With HISS, we obtain for BiGeTe2 (R-3m) a bulk modulus of 55 GPa.
With MACE-MPA-0 (machine-learned potential), we obtain for ordered BaScAs0.5P0.5 (Imma) a bulk modulus of 36 GPa.
With r²SCAN, we obtain for Ti3IrCo2 (P4/mmm) (remark: doubtful) a bulk modulus of 188 GPa.
Calculations on Ag3SeO4F (P-43m) with GGA-PBEsol yield a bulk modulus of 73 GPa.